First-principles data

* MgLaSn (P63/mmc), In substituting for Mg, 1 in 12: optB88-vdW density of states within about 0.4 eV of the Fermi level 0.582 states/eV per atom